{"formula": "Li2Ba2SbBi", "sg": "P-6m2, no. 187", "case": "(11-20) facet, 12.3 Å thick film", "xc": "DFT-HSE06", "calculated smallest direct gap [eV]": 0.972}